With PET-OMat-S (machine-learned potential), we obtain for MoFeIrSi [R3m] an elastic constant C44 of 80.37 GPa, a highest zone-centre vibration of the computed cell of 285.9 cm⁻¹, a Poisson's ratio (Hill average) of 0.326, a longitudinal speed of sound in a polycrystal of 5.347 km/s, a transverse speed of sound in a polycrystal of 2.716 km/s and an elastic Debye temperature of 382.5 K.
With PET-OMat-S (machine-learned potential), we obtain for Br5 Cl1 Cs2 Ge1 [I4mm] an elastic constant C44 of 4.62 GPa, a Poisson's ratio (Hill average) of 0.292, a longitudinal speed of sound in a polycrystal of 1.826 km/s, a transverse speed of sound in a polycrystal of 0.990 km/s and an elastic Debye temperature of 98.41 K.